Computed values

KLiGdF₅ in P2₁/c, No. 14 was studied in PBEsol, at the ground state's structure, where its estimated depth of Ce³⁺'s 5d level below the conduction band equals 0.80 eV.